{"formula": "AgCu4", "sg": "P4/nmm", "xc": "r2SCAN", "remark": "doubtful: it relaxed to a cell whose proportions differ from the given one's by over 8%", "volume [Å³ per atom]": 12.6}
{"formula": "CoV11", "sg": "No. 71", "xc": "MEAM (force field)", "volume [Å³ per atom]": 13.5}